amorphous SiO2 with a surface OH density of 4.1 nm⁻², band of the Si-O stretch of OH bonded to Si (mixed with the bend of OH bonded to Si; motion of the slab's own bonds; the higher in wavenumber of 2 such; one mode per cell) at the reacting site before the step O-H* + Si(nPr)(OMe)3 → O-Si(OMe)3* + C3H8, 1.5 nm² cell
functional: GGA-PBEsol
remark: such values missed their lab check in r2SCAN+rVV10; one small patch, and a learned potential made the glass
vibrational frequency in the harmonic approximation: 1057 cm⁻¹